Computed values

We ran HISS on interstitial oxygen (Oᵢ) in HfZrO₄ (HZO) (No. 7) (μ_tot(q = -1) = 1 μB, μ_tot(q = -2) = 0 μB) (remark: one charge is never the lowest (negative U); such values missed their lab check) and found that its Franck–Condon energy E_FC in final charge state -1, from the ground-state geometry of initial charge state -2 is 1.68 eV, its Huang–Rhys factor in charge state -1, starting from the geometry of charge state -2 is 47, its effective phonon energy ħΩ in charge state -1, along the -1/-2 configuration coordinate is 32 meV, its Franck–Condon energy E_FC in final charge state -2, from the ground-state geometry of initial charge state -1 is 2.02 eV, its Huang–Rhys factor in charge state -2, starting from the geometry of charge state -1 is 50 and its effective phonon energy ħΩ in charge state -2, along the -1/-2 configuration coordinate is 37 meV.
When the vacancy–hydrogen complex (V_N–Hᵢ) in beta-silicon nitride (N site with 3 Si ligands, mean bond length 1.73 Å, net spin moment 0 μB when the charge is 0 and 1 μB when it is -1, metastable geometry at charge -1) is calculated with DD-r2SCAN (remark: one charge is never the lowest (negative U); such values missed their lab check), the Franck–Condon energy E_FC in final charge state 0, from the ground-state geometry of initial charge state -1 is 0.92 eV, the Huang–Rhys factor in charge state 0, starting from the geometry of charge state -1 is 18, the effective phonon energy ħΩ in charge state 0, along the 0/-1 configuration coordinate is 44 meV, the Franck–Condon energy E_FC in final charge state -1, from the ground-state geometry of initial charge state 0 is 0.86 eV, the Huang–Rhys factor in charge state -1, starting from the geometry of charge state 0 is 17 and the effective phonon energy ħΩ in charge state -1, along the 0/-1 configuration coordinate is 43 meV.
We ran DD-r2SCAN on interstitial O in hexagonal La2O3 (P-3m1) (net spin 1 μB at charge -1 and 0 μB at charge -2) (remark: one charge is never the lowest (negative U); such values missed their lab check) and found that its Franck–Condon energy E_FC in final charge state -1, from the ground-state geometry of initial charge state -2 is 1.26 eV, its Huang–Rhys factor in charge state -1, starting from the geometry of charge state -2 is 46, its effective phonon energy ħΩ in charge state -1, along the -1/-2 configuration coordinate is 23 meV, its Franck–Condon energy E_FC in final charge state -2, from the ground-state geometry of initial charge state -1 is 1.40 eV, its Huang–Rhys factor in charge state -2, starting from the geometry of charge state -1 is 50 and its effective phonon energy ħΩ in charge state -2, along the -1/-2 configuration coordinate is 24 meV.
We ran HISS on a nitrogen atom occupying an oxygen lattice site (NO) in sapphire (aluminium oxide) (μ_tot(q = +2) = 1 μB, μ_tot(q = +1) = 0 μB) (remark: the spin is unsure; such values missed their lab check) and found that its Franck–Condon energy E_FC in final charge state +2, from the ground-state geometry of initial charge state +1 is 1.89 eV, its Huang–Rhys factor in charge state +2, starting from the geometry of charge state +1 is 26, its effective phonon energy ħΩ in charge state +2, along the +2/+1 configuration coordinate is 66 meV, its Franck–Condon energy E_FC in final charge state +1, from the ground-state geometry of initial charge state +2 is 1.95 eV, its Huang–Rhys factor in charge state +1, starting from the geometry of charge state +2 is 28 and its effective phonon energy ħΩ in charge state +1, along the +2/+1 configuration coordinate is 65 meV.
We ran DD-r2SCAN on the hydrogen interstitial (Hᵢ) in zinc-blende ZnS (No. 216) (μ_tot(q = +1) = 0 μB, μ_tot(q = 0) = 1 μB) (remark: a lower electronic state was found; one charge is never the lowest (negative U); such values missed their lab check) and found that its Franck–Condon energy E_FC in final charge state +1, from the ground-state geometry of initial charge state 0 is 3.21 eV.
When an osmium atom occupying a germanium lattice site (OsGe) in rutile germanium oxide (No. 136) (μ_tot(q = +1) = 3 μB, μ_tot(q = 0) = 2 μB) is calculated with HSE06 (remark: the spin is unsure; such values missed their lab check), the Franck–Condon energy E_FC in final charge state +1, from the ground-state geometry of initial charge state 0 is 0.71 eV, the Huang–Rhys factor in charge state +1, starting from the geometry of charge state 0 is 10, the effective phonon energy ħΩ in charge state +1, along the +1/0 configuration coordinate is 59 meV, the Franck–Condon energy E_FC in final charge state 0, from the ground-state geometry of initial charge state +1 is 0.72 eV, the Huang–Rhys factor in charge state 0, starting from the geometry of charge state +1 is 10 and the effective phonon energy ħΩ in charge state 0, along the +1/0 configuration coordinate is 60 meV.
When the gallium–vacancy complex (GaIn–VIn) in bixbyite indium sesquioxide (No. 206) (6-fold O-coordinated In site (mean distance 2.19 Å) and 6-fold O-coordinated In site (mean distance 2.19 Å), total magnetic moment 3 μB for q = +2 and 2 μB for q = +1) is calculated with HISS (remark: the same atoms are lower as another defect; such values missed their lab check), the Franck–Condon energy E_FC in final charge state +2, from the ground-state geometry of initial charge state +1 is 1.20 eV, the Huang–Rhys factor in charge state +2, starting from the geometry of charge state +1 is 37, the effective phonon energy ħΩ in charge state +2, along the +2/+1 configuration coordinate is 29 meV, the Franck–Condon energy E_FC in final charge state +1, from the ground-state geometry of initial charge state +2 is 1.26 eV, the Huang–Rhys factor in charge state +1, starting from the geometry of charge state +2 is 36 and the effective phonon energy ħΩ in charge state +1, along the +2/+1 configuration coordinate is 32 meV.
We ran DD-r2SCAN on the carbon–vacancy complex (CO–VO) in monoclinic hafnium dioxide (4-fold Hf-coordinated O site (mean distance 2.20 Å) and 3-fold Hf-coordinated O site (mean distance 2.08 Å), total magnetic moment 1 μB for q = +1 and 0 μB for q = 0) (remark: one charge is never the lowest (negative U); such values missed their lab check) and found that its Franck–Condon energy E_FC in final charge state +1, from the ground-state geometry of initial charge state 0 is 1.04 eV, its Huang–Rhys factor in charge state +1, starting from the geometry of charge state 0 is 33, its effective phonon energy ħΩ in charge state +1, along the +1/0 configuration coordinate is 26 meV, its Franck–Condon energy E_FC in final charge state 0, from the ground-state geometry of initial charge state +1 is 1.09 eV, its Huang–Rhys factor in charge state 0, starting from the geometry of charge state +1 is 32 and its effective phonon energy ħΩ in charge state 0, along the +1/0 configuration coordinate is 28 meV.
When a substitutional oxygen dopant (OSi) in diamond cubic silicon (μ_tot(q = +1) = 1 μB, μ_tot(q = 0) = 0 μB) is calculated with HISS (remark: it has rearranged away from the named sites; a lower electronic state was found; such values missed their lab check), the Franck–Condon energy E_FC in final charge state 0, from the ground-state geometry of initial charge state +1 is 0.36 eV.
When Be on C's site next to O on C's site in C (Fd-3m) (net spin 1 μB at charge -1 and 0 μB at charge -2) is calculated with r2SCAN (remark: such values missed their lab check), the Franck–Condon energy E_FC in final charge state -1, from the ground-state geometry of initial charge state -2 is 0.22 eV, the Huang–Rhys factor in charge state -1, starting from the geometry of charge state -2 is 2.9, the effective phonon energy ħΩ in charge state -1, along the -1/-2 configuration coordinate is 76 meV, the Franck–Condon energy E_FC in final charge state -2, from the ground-state geometry of initial charge state -1 is 0.18 eV, the Huang–Rhys factor in charge state -2, starting from the geometry of charge state -1 is 2.6 and the effective phonon energy ħΩ in charge state -2, along the -1/-2 configuration coordinate is 69 meV.
We ran DD-r2SCAN on the nitrogen–vacancy complex (NC–VC) in 4H-silicon carbide (at the h site of C and the k site of C, spin moment 1 μB in charge state +2 and 0 μB in charge state +1) (remark: a lower electronic state was found; the pair isn't bound at some charges; such values missed their lab check) and found that its Franck–Condon energy E_FC in final charge state +2, from the ground-state geometry of initial charge state +1 is 0.77 eV, its Huang–Rhys factor in charge state +2, starting from the geometry of charge state +1 is 23, its effective phonon energy ħΩ in charge state +2, along the +2/+1 configuration coordinate is 30 meV, its Franck–Condon energy E_FC in final charge state +1, from the ground-state geometry of initial charge state +2 is 0.79 eV, its Huang–Rhys factor in charge state +1, starting from the geometry of charge state +2 is 19 and its effective phonon energy ħΩ in charge state +1, along the +2/+1 configuration coordinate is 38 meV.
We ran HISS on a phosphorus atom occupying an oxygen lattice site (PO) in monoclinic gallia (O site type: 3 × Ga at mean 1.91 Å, spin polarization 1 μB at q = 0 and 0 μB at q = -1) (remark: one charge is never the lowest (negative U); such values missed their lab check) and found that its Franck–Condon energy E_FC in final charge state 0, from the ground-state geometry of initial charge state -1 is 1.22 eV, its Huang–Rhys factor in charge state 0, starting from the geometry of charge state -1 is 38, its effective phonon energy ħΩ in charge state 0, along the 0/-1 configuration coordinate is 27 meV, its Franck–Condon energy E_FC in final charge state -1, from the ground-state geometry of initial charge state 0 is 1.23 eV, its Huang–Rhys factor in charge state -1, starting from the geometry of charge state 0 is 36 and its effective phonon energy ħΩ in charge state -1, along the 0/-1 configuration coordinate is 29 meV.